compound	case	functional	P–Ge separation averaged over 3 neighbours of the defect's phosphorus atom (64-site supercell, single-k-point sampling) [Å]	defect bond length d_Al-P from a single-k-point calculation in the 64-site supercell [Å]	total spin magnetic moment [Bohr magnetons]
Ge	complex of a substitutional Al impurity and a substitutional P impurity, at the measured lattice, charge 0, C3v symmetry	r2SCAN	2.408	2.414	0